## AuAl (No. 11), native Au interstitial (Au$_{\mathrm{i}}$), β = 92°
RPBE results
remark: the same calculation in r2SCAN missed its lab check on diffusion in compounds
activation energy of diffusion, formation plus migration (across (001), stoichiometric crystal at 300 °C): 2.52 eV

## iridium monosilicide (No. 62), Ir–vacancy pair on the Si sublattice
DFT-r2SCAN results
remark: this method missed its lab check on diffusion in compounds; the perfect crystal would probably distort at 0 K; a lower path may exist; the crystal distorts easily, so it may depend on the cell; may not be converged with the cell's size
activation energy of diffusion, formation plus migration (along a, stoichiometric crystal at 300 °C): 4.93 eV
activation energy of diffusion, formation plus migration (along c, stoichiometric crystal at 300 °C): 4.93 eV

## Rh2Si (Pnma), Rh-Si divacancy
DFT-PBEsol results
remark: the same calculation in r2SCAN missed its lab check on diffusion in compounds; a lower path may exist
activation energy of diffusion, formation plus migration (along c, stoichiometric crystal at 300 °C): 4.41 eV